According to r²SCAN, interstitial indium diffusion in Mo2N (dimolybdenum nitride) (I4_1/amd) has a q_Bader(In) at the transition state of 0.12 e, a transition-state indium magnetic moment of 0 μB, a relaxation volume ΔV_rel at the transition state of 27.6 Å3, a nearest indium-molybdenum distance at the transition state of 2.39 angstrom and a nearest indium-nitrogen distance at the transition state of 2.47 angstrom.

At the r²SCAN level, In_Ta substitutional defect in amorphous Ta40W35Si25 (sample mean, one value per site) (remark: a learned potential made the glass) shows an electrons lost by In according to Bader charge analysis of 0.13 e, a volume assigned to indium by Bader partitioning of the charge density of 16.2 Å3, a magnetic moment on In of 0 μB and a NN distance around In of 2.65 angstrom.

At the r²SCAN level, tantalum replacing gallium in CuAu-I ordered In0.5Ga0.5As (P-4m2) (In and Ga in alternate (001) planes (the real alloy is mostly random), charge +2, atom: In with 4 As at 2.61 to 2.70 Å, 4.2 Å from the defect) shows a net Bader charge on In in the ground state of 0.71 e and an In Bader charge variation ΔQ with respect to the perfect lattice of 0.00 e.

According to r²SCAN, indium interstitial in amorphous Ti47N33O20 (optimized from starting points in the largest free-volume pockets, avg. over sites) (remark: a learned potential made the glass) has a Bader charge of In at the saddle point of the lowest-barrier hop of 0.65 e, a Bader volume of In at the saddle point of the lowest-barrier hop of 19.3 Å3, an In magmom at the transition state of the easiest hop of 0 μB and a nearest-neighbor distance of In at the saddle point of the lowest-barrier hop of 2.17 angstrom.